Simulation summary

* diamond-cubic Ge: PBEsol empirical Vickers hardness estimate 7.015 GPa, longitudinal wave speed c_L in a polycrystal 4.979 km/s, aggregate shear-wave velocity V_S 2.976 km/s, elastic Debye temperature θ_D 344.8 K [observed: microindentation hardness 800 kgf/mm² (single crystal), longitudinal speed of sound 5.41 km/s, transverse speed of sound 3.1 km/s (293 K), Debye temperature 362 K (below 4 K)]
* zinc-blende GaSb [F-43m]: LDA empirical Vickers hardness estimate 5.025 GPa, longitudinal wave speed c_L in a polycrystal 4.189 km/s, aggregate shear-wave velocity V_S 2.405 km/s, elastic Debye temperature θ_D 263.1 K [observed: microindentation hardness 4.48 GPa, longitudinal speed of sound 4.3 km/s, transverse speed of sound 2.52 km/s, Debye temperature 265 K]